First-principles data

vdW-DF run on CdZnSSe in P3m1 finished: lowest optical phonon at the zone centre (negative if imaginary) = 30.73 cm⁻¹
PBEsol0 run on ordered Ba0.5Ca0.5FI in R3m, no. 160 finished: calculated band gap = 5.18 eV
GGA-PBEsol run on W3GeSi5 in Fmm2, at 2.5 GPa finished: volume = 13.5 Å³ per atom
GW (G0W0@PBE) run on ScInGa2O6 in R3, no. 146, (0001) in-plane biaxial strain of +2.25% finished: calculated band gap = 3.88 eV